{"compound": "trigonal K2FeP2O8", "space_group": "No. 147", "method": "r²SCAN+U shifted to the HSE06 gap", "RI (long-wavelength limit)": 3.23, "high-frequency dielectric constant": 10.4, "index of refraction at 589 nm": 1.96, "long-wavelength Δn": 2.433, "double refraction for 589 nm light": 1.098, "direct optical absorption onset E_onset at 1 μm⁻¹ [eV]": 0.50}
{"compound": "monoclinic thallium strontium neptunium sulfide Tl3Sr2NpS6", "space_group": "No. 12", "method": "r²SCAN+rVV10 shifted to the HSE06 gap", "RI (long-wavelength limit)": 2.64, "high-frequency dielectric constant": 6.97, "index of refraction at 589 nm": 3.20, "long-wavelength Δn": 0.204, "double refraction for 589 nm light": 0.419, "direct optical absorption onset E_onset at 1 μm⁻¹ [eV]": 1.56}
{"compound": "monoclinic cadmium ruthenium fluoride Cd2RuF8", "space_group": "No. 12", "method": "r²SCAN shifted to the HSE06 gap", "RI (long-wavelength limit)": 1.63, "high-frequency dielectric constant": 2.66, "index of refraction at 589 nm": 1.66, "long-wavelength Δn": 0.046, "double refraction for 589 nm light": 0.052, "direct optical absorption onset E_onset at 1 μm⁻¹ [eV]": 2.60}
{"compound": "BaNb3O7N", "space_group": "Cm", "method": "r²SCAN shifted to the HSE06 gap", "RI (long-wavelength limit)": 2.17, "high-frequency dielectric constant": 4.72, "index of refraction at 589 nm": 2.25, "long-wavelength Δn": 0.124, "double refraction for 589 nm light": 0.138, "direct optical absorption onset E_onset at 1 μm⁻¹ [eV]": 3.34}